First-principles data

Task: estimate the HISS result for the monoclinic InPdBa (001) surface in C2/m, No. 12 (22.8 Å film).
Answer: electronic DOS in a window of about ±0.2 eV centered on the Fermi energy 0.535 states/eV per atom

Q: What does HSE12 give for the monoclinic SrPSe3 (100) surface in P2_1/c, No. 14 (11.5 Å film)?
A: The theoretical Eg (direct) is 3.333 eV.

Task: estimate the GGA-PBEsol result for the cubic VNb3 (110) surface in Fm-3m, No. 225 (9.1 Å film).
Answer: electronic DOS in a window of about ±0.2 eV centered on the Fermi energy 1.415 states/eV per atom

Q: What does r²SCAN+rVV10 give for lead incorporated on the germanium sublattice (PbGe) in orthorhombic ordered Sn0.5Ge0.125Si0.375 in Amm2, No. 38 (1 in 4)?
A: The substitution energy is 0.80 eV.

Q: What does LDA give for SrAgVTe3 in P21/m (remark: doubtful: it includes the strain energy of another functional's geometry)?
A: The formation energy from the elements is -0.60 eV per atom.

Q: What does SG4 give for a neutral hafnium vacancy (VHf) (site 1 of 2) in hexagonal ZnHf4C2Sb in P-6m2, No. 187 (32-atom cell)?
A: The electronic DOS in a window of about ±0.4 eV centered on the Fermi energy is 0.482 states/eV per atom.

Q: What does GGA-PBEsol give for the tetragonal Al2Ni (100) surface in I4/mmm, No. 139 (6.0 Å film) (remark: doubtful)?
A: The electronic DOS in a window of about ±0.2 eV centered on the Fermi energy is 0.617 states/eV per atom.

Task: estimate the r²SCAN+rVV10 result for hexagonal AuZr2C in P6_3/mmc, No. 194.
Answer: electronic DOS in a window of about ±0.4 eV centered on the Fermi energy 0.663 states/eV per atom